Computed values

K1 S1 Se2 Sn1 (space group P-1, triclinic); PBEsol; electron effective mass 0.53 m_0
Hf2 Mo1 Si2 Zr1 (space group Fmm2, orthorhombic); PET-OMAD-S (machine-learned potential); lowest ω_opt(Γ) (< 0 if imaginary) 104.6 cm⁻¹
Ba6 Co1 Ge3 Ni2 (space group Cm, monoclinic); HSEsol; DOS within ~0.4 eV of E_F 0.497 states/eV per atom; spin polarization ratio near the Fermi energy -0.79 %
Ge2 Mg1 Pt1 Sr1 (space group I-4m2, tetragonal), (001) plane strained biaxially by +1.5%; r2SCAN+D3(BJ)-ATM; DOS within ~0.2 eV of E_F 0.329 states/eV per atom; strain energy E_s 3.901 meV/atom; average in-plane normal stress (+ tensile, − compressive) 1.891 GPa
Co1 Fe1 Ni4 Ta2 (space group Cmmm, orthorhombic); PBEsol+DMFT; largest persistent d-electron local moment in the paramagnet 1.162 μB; max. instantaneous d moment 1.992 μB; mass enhancement factor 2.005
MgHfZn6 (space group P4/mmm); MS-B86bl; DOS within ~0.2 eV of E_F 0.496 states/eV per atom
quaternary Heusler MnCoNiSn (space group F-43m, cubic); r2SCAN+rVV10; DOS within ~0.2 eV of E_F 0.247 states/eV per atom; Fermi-surface average of v_F 7.187 10⁵ m/s; spin polarization ratio near the Fermi energy 25.10 %; largest local spin magnetic moment μ_spin 3.861 μB
CdHg2Zn2Se5 (space group R3m), +2.4% biaxial strain in the (0001) plane; HSE06; calculated direct gap E_g,dir 0.793 eV
Ag1 Hf1 Zr2 (space group P4/mmm, tetragonal); HSE06 (remark: without LO-TO splitting); top zone-centre optical mode 176 cm⁻¹
Hf3 Se5 Te3 Ti1 (space group P3m1, trigonal); MS2 (remark: doubtful: it includes the strain energy of another functional's geometry); heat of formation -1.1 eV atom⁻¹
Rb2SiP2 (space group Ibam); r2SCAN (remark: without LO-TO splitting); top zone-centre optical mode 479 cm⁻¹
Sr2NiCu (space group Amm2); PBEsol; ρ(300 K) 17 μΩ-cm